Simulation summary

stannite-type CZTS, +1.5% axial strain in the [100] direction by hybrid DFT (HSE06) → computed band gap 1.22 eV
N2IBrCl2 in P-1 by HSE06+D3(BJ) → computed band gap 2.70 eV
ZrO2 in P42/nmc, +3% shear strain between [100] and [001] by SCAN → computed band gap 4.58 eV [experiment: unstrained ZrO2 (tetragonal, P42/nmc): band gap 5.8 eV]
L12 AgPt<sub>3</sub> in No. 221 by DFT-PBEsol → computed band gap 0.00 eV
monoclinic Hf-Fe-Co-Pt compound Hf<sub>3</sub>FeCo<sub>2</sub>Pt<sub>6</sub> in No. 12 by hybrid DFT (HSE06) → computed band gap 0.00 eV
HgInPTe in R3m, +3% biaxial strain in the (10-10) plane, other dimensions held by DFT-PBEsol → computed band gap 0.00 eV
tetragonal Ni-Cu-Sn compound NiCuSn<sub>4</sub> in No. 123, +2.4% shear deformation between [110] and [001] by rSCAN → computed band gap 0.00 eV
tetragonal hafnium oxide, -1.5% (110) biaxial strain by GLLB-SC → computed band gap 7.77 eV [experiment: HfO2 (phase not stated): band gap 5.6 eV (approximate, gate dielectric)]
hexagonal NaBaP (sodium barium phosphide) in No. 189 by GW (G0W0 from PBEsol) → computed band gap 1.52 eV
monoclinic Li<sub>2</sub>MgTiSe<sub>4</sub> (lithium magnesium titanium selenide) in No. 10 by hybrid DFT (HSE06) → computed band gap 0.69 eV
BiHBr2 in P63/mmc by DFT (LDA) → computed band gap 0.51 eV
Hf2VS3Se3 in P3m1, on the lattice of Hf2SnS3Se3 by optB88-vdW → computed band gap 0.00 eV